Simulation summary

| formula | symmetry | theory | band gap of the bands used, in HSE06 with spin-orbit coupling [eV] |
|---|---|---|---|
| orthorhombic AuInSiTe$_4$ | P222, #16 | r²SCAN's bands fitted to HSE06's (with spin-orbit coupling) | 0.67 |